{"formula": "amorphous InGaZnO4", "case": "O atom (bonded to 3 Ga; 3.03 Å from the defect) at interstitial H (charge -1; as H on metal; nearest metals Ga at 1.6 Å, Zn at 1.7 Å, In at 2.9 Å, Zn at 3.0 Å and Zn at 3.5 Å)", "xc": "HSE06 on r2SCAN geometries", "remark": "such values missed their lab check; a learned potential made the glass; usually not the lowest form at this charge; includes a lasting rearrangement of the glass", "C_Q (e²qQ/h) of ¹⁷O [MHz]": 5.04}